Simulation summary

Calculations on the aqueous cleavage of the Hf-O bond of Hf(OH)3-OAl(OH)2(H2O) (a cluster model of doped or mixed HfO2) by HF with H3O⁺ (3 additional explicit water molecules, 1 M preassociated etchant, incoming ligand binds to the metal first) with ωB97M-V/C-PCM//B3LYP-D4 (remark: this method missed its lab check; the metal has fewer neighbors than in many solids, so may react far more easily than its film; the metal may hold too few waters; ωB97M-V's barriers on metals are below measured ones; forms with a further bridge, which can be much lower, were left out) yield a Gibbs energy barrier at 25 °C (largest rise from the reactants or any minimum reached first) of 48.4 kJ/mol and a log10 of the Eyring rate per bond in s⁻¹ (25 °C, 1 mol/L of preassociated etchant) of 4.3.
Calculations on the aqueous oxidation of the Si-H bond of SiH2F-H by HO2⁻ (3 further explicit waters, etchant at 1 mol/L, multistep oxidation) with DLPNO-CCSD(T)/CBS//B3LYP-D4 plus ωB97M-V/SMD solvation (remark: this method missed its lab check) yield a Gibbs energy barrier at 25 °C (largest rise from the reactants or any minimum reached first) of 53.9 kJ/mol and a log10 of the Eyring rate per bond in s⁻¹ (25 °C, 1 mol/L of etchant) of 3.4.
Calculations on H₃O⁺-assisted cleavage of the Sn–N bond in Sn(OH)₃-NHSn(OH)₃ (a model cluster for the oxidized tin nitride surface) by HF in water (3 additional explicit water molecules, 1 M preassociated etchant, incoming ligand binds to the metal first) with PBE0-D3(BJ)/SMD//B3LYP-D4 (remark: this method missed its lab check; the metal has fewer neighbors than in many solids, so may react far more easily than its film; the metal may hold too few waters; ωB97M-V's barriers on metals are below measured ones; forms with a further bridge, which can be much lower, were left out) yield a Gibbs energy barrier at 25 °C (largest rise from the reactants or any minimum reached first) of 72.0 kJ/mol and a log10 of the Eyring rate per bond in s⁻¹ (25 °C, 1 mol/L of preassociated etchant) of 0.2.
With r2SCAN-D4/SMD//B3LYP-D4, we obtain for the aqueous cleavage of the Ge-Ge bond of Ge(OH)3-GeH3 (a cluster model of germanium) by HF2⁻ (3 further explicit waters, etchant at 1 mol/L, associative path) (remark: this method missed its lab check; ωB97M-V's barriers for Ge and SiGe are far above those from measured etch rates) a Gibbs energy barrier at 25 °C (largest rise from the reactants or any minimum reached first) of 124.9 kJ/mol and a log10 of the Eyring rate per bond in s⁻¹ (25 °C, 1 mol/L of etchant) of -9.1.
Calculations on HCl-mediated Al–O bond scission in the Al₂O₃ model cluster Al(OH)F(H₂O)-OAl(OH)₂(H₂O) in water (3 additional explicit water molecules, 1 M preassociated etchant, incoming ligand binds to the metal first) with PBE0-D3(BJ)/SMD//B3LYP-D4 (remark: this method missed its lab check; the metal has fewer neighbors than in many solids, so may react far more easily than its film; the metal may hold too few waters; ωB97M-V's barriers on metals are below measured ones; forms with a further bridge, which can be much lower, were left out) yield a Gibbs energy barrier at 25 °C (largest rise from the reactants or any minimum reached first) of 69.8 kJ/mol and a log10 of the Eyring rate per bond in s⁻¹ (25 °C, 1 mol/L of preassociated etchant) of 0.6.
With ωB97M-V/SMD//B3LYP-D4, we obtain for Ge–O bond cleavage in GeF₃-OGe(OH)₃ (a cluster model of GeO₂) by F⁻ in aqueous solution (3 added explicit waters, c(etchant) = 1 mol/L, along the associative path) (remark: this method missed its lab check) a Gibbs energy barrier at 25 °C (largest rise from the reactants or any minimum reached first) of 36.5 kJ/mol and a log10 of the Eyring rate per bond in s⁻¹ (25 °C, 1 mol/L of etchant) of 6.4.
With LC-ωPBE-D3(BJ)/SMD//B3LYP-D4, we obtain for the Ti-N bond-breaking reaction in wet etching of an oxidized titanium nitride surface (modeled as the cluster Ti(OH)₃-NHTi(OH)₃) by aqueous HBr (3 additional explicit water molecules, 1 M preassociated etchant, incoming ligand binds to the metal first) (remark: this method missed its lab check; the metal has fewer neighbors than in many solids, so may react far more easily than its film; the metal may hold too few waters; ωB97M-V's barriers on metals are below measured ones; forms with a further bridge, which can be much lower, were left out) a Gibbs energy barrier at 25 °C (largest rise from the reactants or any minimum reached first) of 36.5 kJ/mol and a log10 of the Eyring rate per bond in s⁻¹ (25 °C, 1 mol/L of preassociated etchant) of 6.4.
Calculations on the wet-etch step in which aqueous F⁻ breaks the Ge-H bond of the germanium model cluster GeH(GeH₃)₂-H (no further explicit waters, etchant at 1 mol/L, direct path with no adduct) with r2SCAN-D4/SMD//B3LYP-D4 (remark: this method missed its lab check; rough, as its top isn't a saddle; with so few waters the separated reactants lie too high, so the etchant seems too reactive; ωB97M-V's barriers for Ge and SiGe are far above those from measured etch rates) yield a Gibbs energy barrier at 25 °C (largest rise from the reactants or any minimum reached first) of 110.8 kJ/mol and a log10 of the Eyring rate per bond in s⁻¹ (25 °C, 1 mol/L of etchant) of -6.6.